{"compound": "Fm-3m Al(110) on Pnma Nb2C(011), fit 2", "method": "r²SCAN+rVV10", "work of separation [J/m²]": 2.97, "shortest distance across [Å]": 2.01, "contact potential [eV]": 0.0985}
{"compound": "Ag(111)/Ba5Sb4(201) interface, lattice match 2", "method": "r²SCAN+rVV10 with HSE06 band edges", "remark": "this method failed a lab check: a barrier's change between two metals on one substrate", "electron barrier [eV]": 0.206, "hole barrier [eV]": 0.508}
{"compound": "ScB2(10-11)/CaCd2As2(0001) interface", "method": "r²SCAN+rVV10 with HSE06 band edges", "remark": "this method failed a lab check: a barrier's change between two metals on one substrate", "electron barrier [eV]": 0.357, "hole barrier [eV]": 0.548}
{"compound": "1L SnS2/VS2", "method": "r²SCAN+rVV10", "unrelaxed work of separation [J/m²]": 0.247, "spacing [Å]": 3.33, "work function of the contact [eV]": 5.68, "change of vacuum level on adding the sheet [eV]": -0.120}
{"compound": "film of RuAs2(010) on BeO(10-10)", "method": "r²SCAN+rVV10 with HSE06 band edges", "valence offset (film less substrate) [eV]": 2.61, "conduction offset (film less substrate) [eV]": -5.99}
{"compound": "Na(110) grown on VH2(111), lattice match 2", "method": "r²SCAN+rVV10", "work of separation [J/m²]": 0.938, "shortest distance across [Å]": 2.26, "contact potential [eV]": -1.58}
{"compound": "TiRu(100) grown on Ti3InN(100)", "method": "r²SCAN+rVV10", "work of separation [J/m²]": 6.13, "shortest distance across [Å]": 2.07, "contact potential [eV]": 0.337}
{"compound": "F-43m ZnTe(110) on Fm-3m ZrO2(110)", "method": "r²SCAN+rVV10 with HSE06 band edges", "valence offset (film less substrate) [eV]": 2.58, "conduction offset (film less substrate) [eV]": -0.383}
{"compound": "ZnF2(100) grown on SrTe(100)", "method": "r²SCAN+rVV10", "work of separation [J/m²]": 0.919, "shortest distance across [Å]": 2.32, "interface dipole [eV]": 1.77}
{"compound": "F-43m BeS(110) on P21/c TaON(100)", "method": "r²SCAN+rVV10", "work of separation [J/m²]": 1.60, "shortest distance across [Å]": 1.60, "interface dipole [eV]": 0.634}
{"compound": "Zr3O(0001)/Mg3NF3(100) interface", "method": "r²SCAN+rVV10 with HSE06 band edges", "remark": "this method failed a lab check: a barrier's change between two metals on one substrate", "electron barrier [eV]": 1.66, "hole barrier [eV]": 3.82}
{"compound": "monolayer SnSe2 on Cu(110)", "method": "r²SCAN+rVV10 with HSE06 band edges", "remark": "the sheet didn't stay whole; this method failed a lab check: a barrier's change between two contacts, against spectra", "electron barrier [eV]": 0.267, "hole barrier [eV]": 1.17}